Computed values

- trigonal B₄Al₂PSb₅ (P3m1): r²SCAN+SOC formation energy 0.17 eV/atom
- rhombohedral sodium indate (NaInO₂) (R3̄m): MACE-MPA-0 (machine-learned potential) formation energy -1.78 eV/atom
- orthorhombic ordered CdS₀.₆Se₀.₄ (Immm): MACE-MPA-0 (machine-learned potential) formation energy -0.50 eV/atom
- hexagonal Ta₆BSi₂ (P6̄2m): r²SCAN+rVV10 formation energy -0.50 eV/atom
- rhombohedral TeSe₂ (R3̄m): DFT (r2SCAN) (remark: doubtful: it includes the strain energy of another functional's geometry) formation energy 0.01 eV/atom
- tetragonal Cu₂As (P4/nmm): r²SCAN+rVV10 formation energy 0.00 eV/atom
- rhombohedral ordered Cd₀.₇₅Zn₀.₂₅S₀.₂₅Te₀.₇₅ (R3m): DFT (LDA) formation energy -0.42 eV/atom
- Ti2W3 (R-3m): hybrid DFT (HSE06) formation energy -0.01 eV/atom
- cubic PdCu₄Sn (F4̄3m): vdW-DF-cx formation energy -0.09 eV/atom
- monoclinic YLuO₄ (C2/m): DFT (PBEsol) formation energy -3.03 eV/atom
- monoclinic ordered K₀.₅Rb₁.₅GeAs₂ (Cm): DFT (r2SCAN) formation energy -0.52 eV/atom
- HgSbP (P3m1): PET-OMAD-S (machine-learned potential) formation energy 0.07 eV/atom